Simulation summary

ordered Sn0.3Ge0.3Si0.4 [Cm, no. 8], neutral point defect V_Sn (next to 4 Si), 30-atom cell, μ_i = μ_i(pure element) by MACE-MPA-0 (machine-learned potential) => formation energy E_f 0.70 eV
SnGe3Se2Te2 [P1, no. 1], neutral point defect F_i, 32-atom cell, μ_i = μ_i(pure element) by r²SCAN (remark: doubtful: it includes the strain energy of another functional's geometry) => formation energy E_f -2.20 eV
arsenic triselenide [C2/m, no. 12], neutral point defect V_Se (site 1 of 3), As-rich environment, 30 atoms per supercell by r²SCAN+rVV10 (remark: doubtful: it includes the strain energy of another functional's geometry) => formation energy E_f 1.18 eV
GeSi2 [Cm, no. 8], neutral point defect V_Si (site 2 of 8), Ge-rich environment, 36 atoms per supercell by LDA (remark: doubtful: it includes the strain energy of another functional's geometry) => formation energy E_f 3.41 eV
Ga2InAlO6 [R3, no. 146], neutral point defect O_i, 40-atom cell, μ_i = μ_i(pure element) by PBEsol => formation energy E_f 2.28 eV
Al3PAs2 [I-4m2, no. 119], neutral point defect Al_i, 30-atom cell, μ_i = μ_i(pure element) by PBEsol (remark: doubtful: it includes the strain energy of another functional's geometry) => formation energy E_f 3.39 eV
ordered Ge2.5Si0.5N4 [I-4, no. 82], neutral point defect V_Ge (site 1 of 2), 28-atom cell, μ_i = μ_i(pure element) by r²SCAN => formation energy E_f 8.03 eV
HfSSe, neutral point defect V_Se in a sheet, 36-atom cell, μ_i = μ_i(pure element) by PBEsol (remark: doubtful: it includes the strain energy of another functional's geometry) => formation energy E_f 2.85 eV
2H-germanium, neutral point defect Ge_i, 48-atom cell, μ_i = μ_i(pure element) by WC (remark: doubtful: it includes the strain energy of another functional's geometry) => formation energy E_f 2.80 eV
TaTiCN [R3m, no. 160], neutral point defect N_C, 28-atom cell, μ_i = μ_i(pure element) by PBEsol => formation energy E_f -1.27 eV
Nb2Li16N8O [R-3, no. 148], neutral point defect F_i, 27-atom cell, μ_i = μ_i(pure element) by PBEsol (remark: doubtful: it includes the strain energy of another functional's geometry) => formation energy E_f -2.22 eV
Bi3SbSe6, neutral Se vacancy (site 3 of 6) in a sheet, 20-atom cell, from the pure elements by PBE (remark: doubtful: it includes the strain energy of another functional's geometry) => formation energy E_f 1.79 eV
ordered Ge1.25Si0.75C [Pm, no. 6], neutral point defect Si_C (site 3 of 4), 24-atom cell, μ_i = μ_i(pure element) by PET-OMat-S (machine-learned potential) => formation energy E_f 0.76 eV
ZrRu2 [P63/mmc], neutral Zr vacancy, 36-atom cell, Ru-rich by r²SCAN (remark: doubtful: it includes the strain energy of another functional's geometry) => formation energy E_f 2.30 eV
In4Se3S [P3m1], neutral In-on-S antisite, 32-atom cell, from the pure elements by MACE-MPA-0+D3(BJ) (machine-learned potential) => formation energy E_f 2.26 eV
In2AgLi2 [R3m, no. 160], neutral point defect V_Li (8-fold site), 35-atom cell, μ_i = μ_i(pure element) by r²SCAN => formation energy E_f 0.59 eV